Simulation summary

When CsXe₃₄I(101̄3) [P6̄m2] is calculated with r²SCAN+rVV10, the E_surf is 0.09 J/m².

We ran r²SCAN+rVV10 on Na₂S·5H₂O(011) [Cmcm] and found that its E_surf is 0.44 J/m².

When C₁₂As₄N₁₂BrF₃₁(010) [P1] is calculated with r²SCAN+rVV10, the E_surf is 0.12 J/m².

When Cu₂B₂O₅(102̄) [P1̄] is calculated with r²SCAN+U+rVV10, the E_surf is 0.39 J/m².

We ran DFT (r2SCAN) on OsRe₃Zr₂(101̄4) [R3̄] and found that its E_surf is 2.95 J/m².

We ran DFT (r2SCAN) on the (10-11) surface of ScMo3 [P3m1] and found that its E_surf is 2.53 J/m².

We ran DFT (r2SCAN) on Ru₃ReLu₂(101̄3) [P6₃/mmc] and found that its E_surf is 2.28 J/m².

When ZnAg₂SiTe₄(102) [I4̄] is calculated with DFT (r2SCAN), the E_surf is 0.34 J/m².

We ran r²SCAN+rVV10 on BiLaO₂Te(100) [I4mm] and found that its E_surf is 0.99 J/m².

When In₂SbSe₂(0001) [P3̄m1] is calculated with r²SCAN+rVV10, the E_surf is 0.13 J/m².

When half-Heusler NiMnSb(331) [F4̄3m] is calculated with DFT (r2SCAN), the E_surf is 1.36 J/m².

When Fe₃Mn₃Nb₂Zr₂Si₂(101̄2) [P6̄m2] is calculated with DFT (r2SCAN), the E_surf is 2.35 J/m².

We ran r²SCAN+rVV10 on PdMg₂O₄(001) [Imma] and found that its E_surf is 1.37 J/m².

We ran DFT (r2SCAN) on SnBa₃S₅(114) [I4/mcm] and found that its E_surf is 0.48 J/m².

We ran r²SCAN+rVV10 on Sn₂HfY₂Pb₆Te₁₃(11̄0) [P1̄] and found that its E_surf is 0.36 J/m².

We ran r²SCAN+rVV10 on the (11-22) surface of α-quartz BeF2 [P3121] and found that its E_surf is 0.90 J/m².

When Zr₂La₂O₇ pyrochlore(110) is calculated with r²SCAN+rVV10, the E_surf is 1.54 J/m².

We ran DFT-PBEsol on PbRh₂Lu(211) [Fm3̄m] and found that its E_surf is 1.37 J/m².

When palmierite-type V₂Ba₃O₈(0001) is calculated with DFT (r2SCAN), the E_surf is 0.56 J/m².

When Ag₂Pt(110) [Cmcm] is calculated with r²SCAN+rVV10, the E_surf is 1.68 J/m².

When Be₄PoTe₃(210) [P4̄3m] is calculated with r²SCAN+rVV10, the E_surf is 0.91 J/m².

We ran DFT (r2SCAN) on the (110) surface of YBiO4 [P2/c] and found that its E_surf is 1.02 J/m².

We ran DFT (r2SCAN) on Mg₂₄Tl₂Te₁₃Se₁₃(011̄2) [R3] (remark: may be polar) and found that its E_surf is 0.54 J/m².

We ran r²SCAN+rVV10 on C₃F₄(112) [Pbcn] and found that its E_surf is 0.16 J/m².

We ran r²SCAN+rVV10 on the (221) surface of Sc2NiGe6 [C2/m] (no spin) and found that its E_surf is 1.35 J/m².

When WBa₆O₆F₆(101̄0) [R3̄] is calculated with r²SCAN+rVV10, the E_surf is 0.62 J/m².

When Cd₃GeTe₄(110) [P4̄3m] is calculated with DFT (r2SCAN), the E_surf is 0.18 J/m².

We ran DFT (r2SCAN) on the (100) surface of Sr7NdAl4Ta4O24 [P-43m] and found that its E_surf is 1.35 J/m².

When Hf₃KN₄(0001) [R3m] is calculated with DFT (r2SCAN), the E_surf is 0.40 J/m².

We ran r²SCAN+rVV10 on Cu₂Sr₈Li₃Si₄I₂Cl₃(0001) [R3̄m] (remark: may be polar) and found that its E_surf is 0.53 J/m².

When Pd₄Lu₃Li₃Te₁₄(0001) [P3m1] is calculated with r²SCAN+rVV10, the E_surf is 0.16 J/m².

We ran DFT (r2SCAN) on the (10-16) surface of Mg2RhTe3 [P63/mmc] and found that its E_surf is 0.36 J/m².